{"compound": "L21 Co2CrSi", "system": "j: 0.35, double counting: fixed, bands: pbesol, kelvin: 600", "method": "PBEsol+DMFT at 600 K with J = 0.35 eV and a fixed double counting", "share of the density of states projected onto magnetic ions at the poorer gap edge in dynamical mean-field theory (0 if there is no gap or a wide band sets it) [%]": 0.00}
{"compound": "YNb2O6", "space_group": "Pnma", "system": "double counting: following, bands: pbesol, kelvin: 600", "method": "PBEsol+DMFT at 600 K", "share of the density of states projected onto magnetic ions at the poorer gap edge in dynamical mean-field theory (0 if there is no gap or a wide band sets it) [%]": 0.00}
{"compound": "orthorhombic LiCoN", "space_group": "Pnma", "system": "double counting: fixed, bands: pbesol, kelvin: 600", "method": "PBEsol+DMFT at 600 K with a fixed double counting", "share of the density of states projected onto magnetic ions at the poorer gap edge in dynamical mean-field theory (0 if there is no gap or a wide band sets it) [%]": 0.00}
{"compound": "FePd2ZnAs", "space_group": "P4/nmm", "system": "double counting: fixed, bands: pbesol, kelvin: 600", "method": "PBEsol+DMFT at 600 K with a fixed double counting", "share of the density of states projected onto magnetic ions at the poorer gap edge in dynamical mean-field theory (0 if there is no gap or a wide band sets it) [%]": 0.00}